First-principles data

transition-state theory on optB88-vdW//r²SCAN+rVV10 (no better than guessing on published processes) run on bare TiN(100) versus amorphous SiO2 with 4.1 OH per nm², initial uptake of trimethylgallium with no inhibitor, precursor at 10 Pa (remark: r2SCAN+rVV10 missed its lab check on sticking probabilities; first steps on ideal surfaces, not a film's selectivity; one patch of a glass that a learned potential made; the limits are for a further step that takes 1 s or no time; the slab has a lower form; this approach missed its lab check on selectivity; uptake on TiN(100) may be too high) finished: lower limit of log10(uptake rate on TiN(100) / uptake rate on SiO2) at 150 °C = -10.4, lower limit of log10(uptake rate on TiN(100) / uptake rate on SiO2) at 250 °C = -9.8, lower limit of log10(uptake rate on TiN(100) / uptake rate on SiO2) at 350 °C = -8.4, upper-bound log10 uptake-rate ratio TiN(100)/SiO2 at 150 °C = 0.1, upper-bound log10 uptake-rate ratio TiN(100)/SiO2 at 250 °C = -5.0, upper-bound log10 uptake-rate ratio TiN(100)/SiO2 at 350 °C = -4.3